Computed values

HSE06 gives Cd1 Pb3 Se4 (C2/m) an average distance from the Se site to its 6 nearest neighbors of 3.030 Å.